compound  symmetry  system  functional  remark  result
TiZrCoSi2  F222, orthorhombic  -  r²SCAN  -  incompressibility 150 GPa
(100)-oriented Cu8Sn surface  I4/mmm, tetragonal  7.8 Å thick layer  HSE  -  calculated energy band gap 0.00 eV
(100)-oriented Fe4Pd4Ni5 surface  I4/m, tetragonal  9.4 Å thick layer  r²SCAN  -  total magnetic moment per atom 1.37 μB/atom
V2Mo2S4Te3Se  Pm, monoclinic  -  MACE-MPA-0 (machine-learned potential)  doubtful: it includes the strain energy of another functional's geometry  ΔH_mix relative to VMoS2Te2 (R3m) and VMoS2Se2 (R3m) 3.540 meV/atom
Ga5Al3Se4S4  P3m1  Te substituting for S (site 1 of 4), 1 in 12  rev-vdW-DF2  -  calculated largest gap near EF 0.872 eV; calculated gap between the highest occupied and lowest unoccupied levels 0.872 eV
RbTlIn2Cl4  P2/m, monoclinic  Na at the Rb position, on 1 of 4 sublattice sites  PET-OMAD-S (machine-learned potential)  -  substitution energy 0.29 eV
(11-20)-oriented RhSn surface  P6_3/mmc, hexagonal  7.8 Å thick layer  r2SCAN+SOC  -  workfunction 4.42 eV
Sr3Al2SnO9  P-3m1  neutral Sr vacancy (site 2 of 2), 45-atom cell, from the pure elements  SevenNet-l3i5 (machine-learned potential)  -  formation energy E_f 8.40 eV
TiTaCu  P4/nmm  (100) surface, 9.5 Å film  WC  -  workfunction 3.69 eV
HfZrTaSi6  P2  neutral Zr vacancy, 36-atom cell  r2SCAN+SOC  -  D(E) averaged from about 0.4 eV below to about 0.4 eV above EF 0.314 states/eV per atom
Ti2Ge  P31m, trigonal  Zn at the Ge position (site 1 of 2), on 1 of 9 sublattice sites  r²SCAN  -  D(E) averaged from about 0.4 eV below to about 0.4 eV above EF 0.721 states/eV per atom
TiCr2  Fd-3m, cubic  Sb at the Ti position, 25% Sb-doped  HSE  -  D(E) averaged from about 0.4 eV below to about 0.4 eV above EF 0.397 states/eV per atom
Hf5NbRu6  Immm, orthorhombic  neutral Ru vacancy (next to 6 Hf and 2 Nb), 24-atom host supercell, chemical potentials taken from the elemental phases  LDA  doubtful: it includes the strain energy of another functional's geometry  formation energy E_f 2.04 eV
Cd3HgS3Te  P1  -  HSE  -  calculated energy band gap 0.94 eV
In8P3As5  P3m1, trigonal  Hg at the In position (site 3 of 8), on 1 of 24 sublattice sites  HSE  -  calculated largest gap near EF 0.387 eV; calculated gap between the highest occupied and lowest unoccupied levels 0.000 eV
SrCu2O3  Cmmm  Cl substituting for O (6-fold site), 1 in 18  r²SCAN  -  D(E) averaged from about 0.4 eV below to about 0.4 eV above EF 0.311 states/eV per atom
(11-20)-oriented CdZn2Se2Te surface  P3m1, trigonal  6.3 Å thick layer  HISS+SOC  -  ionization potential 6.26 eV
rock-salt erbium monosulfide  -  -  GGA-PBEsol  not the ground state  E_form -2.28 eV/atom
(11-20)-oriented CsSnSb surface  P6_3mc, hexagonal  9.0 Å thick layer  GGA-PBEsol  -  ionization potential 3.49 eV
(10-10)-oriented CaMgAl surface  P-62m, hexagonal  13.5 Å thick layer  HSE03  -  calculated energy band gap 0.00 eV
(10-10)-oriented Co5Ni surface  P-62m, hexagonal  14.8 Å thick layer  LDA  -  calculated energy band gap 0.00 eV
hafnium mononitride (HfN)  P6_3/mmc, hexagonal  neutral C at an interstitial site, 36-atom supercell  GGA-PBEsol  -  D(E) averaged from about 0.4 eV below to about 0.4 eV above EF 0.245 states/eV per atom
(100)-oriented CsCuS surface  Cmcm, orthorhombic  10.5 Å thick layer  optPBE-vdW  -  calculated smallest valence-to-conduction band gap at the same k-point 0.605 eV
Sn2CGe  Pmc2_1, orthorhombic  -  PET-MAD-S 1.6 (machine-learned potential)  -  average volume per atom 21.7 Å³/atom
(110)-oriented Rb2NaRuF6 surface  Fm-3m, cubic  9.0 Å thick layer  r²SCAN  -  average nearest-neighbour interatomic distance 2.186 Å; distance between the top and bottom atomic planes of the slab 8.571 Å; shortest interatomic distance d_min 1.939 Å
Ti2HfCN2  P-3m1, trigonal  -  HSE03  -  C33 523.3 GPa; C44 210.9 GPa; isotropic Poisson ratio (VRH) 0.213
(001)-oriented CrCoP surface  Pnma, orthorhombic  6.6 Å thick layer  GGA-PBEsol  -  total magnetic moment per atom 0.64 μB/atom
Hf3ZrCN2  R3m, rhombohedral  P at the N position (next to 6 Hf), on 1 of 8 sublattice sites  r²SCAN  -  a-axis lattice constant 3.277 Å; c 32.04 Å; average distance from the impurity site to the 6 nearest atoms 2.445 Å; ΔV_atom/V_atom 3.262 %
Ni3In  P6_3/mmc, hexagonal  Ag at the Ni position, 16.7% Ag-doped  WC  -  largest single-site spin moment (m_max) 0.000 Bohr magnetons
Ti2Mo5  R-3m  (0001) surface, 19.1 Å film  HSE  -  workfunction 3.97 eV
MgZrPtPd  F-43m  (110) surface, 13.7 Å film  HSE  -  workfunction 3.91 eV
Rh2Ga5  P-1, triclinic  neutral Ga vacancy (12-fold site), 28-atom supercell  GGA-PBEsol  -  D(E) averaged from about 0.4 eV below to about 0.4 eV above EF 0.257 states/eV per atom